Calculated properties

formula & space group & theory & result \\
\hline
monoclinic Rb$_{2}$ReI$_{4}$Br$_{2}$ & C2/m, monoclinic & r2SCAN+rVV10 & unsigned quadrupole coupling constant (QCC) of Re 284 MHz; highest ν$_{NQR}$(Re) 83.3 MHz; zz component of the Br electric-field-gradient tensor in its principal axis system 32.1 ×10²¹ V/m²; η of the EFG at Br 0.02; unsigned quadrupole coupling constant (QCC) of Br 240 MHz; highest ν$_{NQR}$(Br) 120 MHz \\
hexagonal Sr$_{3}$Ga$_{2}$Al$_{3}$ & P6$_{3}$/mmc, hexagonal & DFT-r2SCAN & unsigned quadrupole coupling constant (QCC) of Al 2.48 MHz; highest ν$_{NQR}$(Al) 0.685 MHz \\
tetragonal CaBeF$_{4}$ & I4$_{1}$/amd, tetragonal & DFT-r2SCAN & unsigned quadrupole coupling constant (QCC) of Be 0.066 MHz; highest ν$_{NQR}$(Be) 0.033 MHz; zz component of the F electric-field-gradient tensor in its principal axis system 6.23 ×10²¹ V/m²; η of the EFG at F 0.38 \\
tetragonal Sr$_{2}$MgIr$_{3}$Sn$_{4}$ & P-4m2, tetragonal & DFT-r2SCAN & unsigned quadrupole coupling constant (QCC) of Mg 2.14 MHz; highest ν$_{NQR}$(Mg) 0.643 MHz \\